At the RPBE on r2SCAN geometries level, vacancy-assisted Na migration in V₂N [P3̄1m, no. 162] (on the V sublattice, in a pair with one V vacancy) (remark: not checked against measurements) shows a solute–vacancy binding enthalpy at 0 K (positive when the pair is bound) of 0.86 eV.
At the PBEsol on r2SCAN geometries level, Re migration by the vacancy mechanism in Al3Sc [Pm-3m] (on Al's site, paired with a vacancy of Al) (remark: not checked against measurements) shows a solute–vacancy binding enthalpy at 0 K (positive when the pair is bound) of 0.12 eV.
According to r2SCAN, vacancy-assisted vanadium migration in MoC [P6̄m2, no. 187] (substitutional on the Mo site, paired with V_Mo) (remark: not checked against measurements) has a solute–vacancy binding enthalpy at 0 K (positive when the pair is bound) of 0.12 eV.
According to PBEsol on r2SCAN geometries, Sc migration by the vacancy mechanism in OsAl [Pm-3m] (starting from Sc on Os's site and a vacancy of Os, whose lowest pair has Sc moved to Al's site) (remark: not checked against measurements; the host rearranges differently round the pair and the lone vacancy) has a solute–vacancy binding enthalpy at 0 K (positive when the pair is bound) of 0.17 eV.